{"formula": "TiMoS4", "sg": "P-6m2", "case": "I substituting for S (next to 3 Mo), 1 in 16", "xc": "PBE+D3(BJ)", "remark": "doubtful", "mean density of states in a window of roughly ±0.4 eV centred on EF [states/eV per atom]": 0.236}
{"formula": "tetragonal SrGa₄", "sg": "I4/mmm", "case": "cadmium at the gallium position (Cd_Ga) (4-fold site), x_Cd = 12.5%", "xc": "GGA-PBE", "mean density of states in a window of roughly ±0.4 eV centred on EF [states/eV per atom]": 0.295}
{"formula": "TiTaAlC", "sg": "P-3m1", "case": "Zn substituting for Al, 1 in 8", "xc": "optB86b-vdW", "mean density of states in a window of roughly ±0.4 eV centred on EF [states/eV per atom]": 0.352}
{"formula": "cubic CoS₂", "sg": "Pa3̄", "case": "selenium at the sulfur position (Se_S), x_Se = 12.5%", "xc": "r²SCAN", "mean density of states in a window of roughly ±0.4 eV centred on EF [states/eV per atom]": 0.310, "spin polarisation near the Fermi level [%]": 99.84, "largest atomic spin magnetic moment [μ_B]": 1.181}
{"formula": "cubic ordered Hf₀.₇₅Ti₀.₂₅N", "sg": "Pm3̄m", "case": "vanadium at the titanium position, substitution level 1/4", "xc": "LAK", "mean density of states in a window of roughly ±0.4 eV centred on EF [states/eV per atom]": 0.383}
{"formula": "trigonal Ta₆CN₂", "sg": "P312", "case": "neutral tantalum vacancy (V_Ta), 27-site supercell", "xc": "GGA-PBEsol", "mean density of states in a window of roughly ±0.4 eV centred on EF [states/eV per atom]": 0.376}
{"formula": "hexagonal NbMoS₄", "sg": "P6̄m2", "xc": "optB88-vdW", "mean density of states in a window of roughly ±0.4 eV centred on EF [states/eV per atom]": 0.365}
{"formula": "Fe2Co3Ga", "sg": "P4/mmm", "xc": "GGA-PBEsol", "mean density of states in a window of roughly ±0.4 eV centred on EF [states/eV per atom]": 0.595, "spin polarisation near the Fermi level [%]": -34.78, "largest atomic spin magnetic moment [μ_B]": 2.725}
{"formula": "HfZr4C2N3", "sg": "C2/m", "case": "neutral Zr vacancy (site 2 of 2), 30-atom cell", "xc": "revTPSS", "mean density of states in a window of roughly ±0.4 eV centred on EF [states/eV per atom]": 0.227}
{"formula": "trigonal In₂GaSb₃", "sg": "P3m1", "case": "neutral indium vacancy (V_In) (site 1 of 2), 24-site supercell", "xc": "r²SCAN", "mean density of states in a window of roughly ±0.4 eV centred on EF [states/eV per atom]": 0.359}
{"formula": "orthorhombic Ti₄CoAl₇", "sg": "Pmmm", "xc": "GGA-PBEsol", "remark": "not the ground state", "mean density of states in a window of roughly ±0.4 eV centred on EF [states/eV per atom]": 0.676, "spin polarisation near the Fermi level [%]": -8.44, "largest atomic spin magnetic moment [μ_B]": 0.929}
{"formula": "rhombohedral RuNi", "sg": "R3̄m", "xc": "GGA-PBE", "mean density of states in a window of roughly ±0.4 eV centred on EF [states/eV per atom]": 1.394}
{"formula": "trigonal CaZn₂Sb₂", "sg": "P3̄m1", "case": "gallium at the zinc position (Ga_Zn), substitution level 1/12", "xc": "GGA-PBE", "mean density of states in a window of roughly ±0.4 eV centred on EF [states/eV per atom]": 0.135}
{"formula": "tetragonal MgCu₂ZrC₂", "sg": "P4/mmm", "case": "nitrogen at the carbon position (N_C), x_N = 12.5%", "xc": "LDA", "mean density of states in a window of roughly ±0.4 eV centred on EF [states/eV per atom]": 0.423}
{"formula": "cubic TiNbCo₄", "sg": "F4̄3m", "case": "zirconium at the niobium position (Zr_Nb), substitution level 1/4", "xc": "GGA-PBE", "mean density of states in a window of roughly ±0.4 eV centred on EF [states/eV per atom]": 1.491, "spin polarisation near the Fermi level [%]": -13.18, "largest atomic spin magnetic moment [μ_B]": 0.449}
{"formula": "rhombohedral RhPt", "sg": "R3̄m", "case": "neutral platinum vacancy (V_Pt), 32-site supercell", "xc": "optB88-vdW", "mean density of states in a window of roughly ±0.4 eV centred on EF [states/eV per atom]": 1.517}
{"formula": "trigonal TaSSe", "sg": "P3m1", "xc": "PBE+D3(BJ)", "remark": "doubtful", "mean density of states in a window of roughly ±0.4 eV centred on EF [states/eV per atom]": 0.636}
{"formula": "L12 Fe₃Ni", "xc": "GGA-PBEsol", "mean density of states in a window of roughly ±0.4 eV centred on EF [states/eV per atom]": 1.432, "spin polarisation near the Fermi level [%]": 11.78, "largest atomic spin magnetic moment [μ_B]": 1.836}
{"formula": "monoclinic ZrMo₂WTe₈", "sg": "Pm", "xc": "rVV10", "mean density of states in a window of roughly ±0.4 eV centred on EF [states/eV per atom]": 0.510}
{"formula": "hexagonal TaMo₃N₄", "sg": "P6̄m2", "xc": "GGA-PBE", "mean density of states in a window of roughly ±0.4 eV centred on EF [states/eV per atom]": 0.332}
{"formula": "trigonal NbWMo", "sg": "P3m1", "case": "silver at the molybdenum position (Ag_Mo), x_Ag = 11.1%", "xc": "vdW-DF", "mean density of states in a window of roughly ±0.4 eV centred on EF [states/eV per atom]": 0.646}
{"formula": "Ti3Ta2Si3", "sg": "Ama2", "case": "Al substituting for Si (site 3 of 3), 1 in 12", "xc": "rev-vdW-DF2", "mean density of states in a window of roughly ±0.4 eV centred on EF [states/eV per atom]": 0.749}
{"formula": "trigonal TaWS₂Se₂", "sg": "P3m1", "case": "antimony at the sulfur position (Sb_S) (next to 3 Ta), substitution level 1/8", "xc": "LDA", "mean density of states in a window of roughly ±0.4 eV centred on EF [states/eV per atom]": 0.354}
{"formula": "monoclinic Nb₃Ag", "sg": "P2/m", "xc": "r²SCAN+D3(BJ)", "mean density of states in a window of roughly ±0.4 eV centred on EF [states/eV per atom]": 0.780}